Ru5Pt3 (space group P-6m2), +1.6% biaxial strain in the (0001) plane
functional: DFT (PBEsol)
atomic volume: 14 Å3/atom

Fe2Pt3Ni3 (space group P4mm), -1% biaxial strain in the (001) plane
functional: EAM (force field)
atomic volume: 12 Å3/atom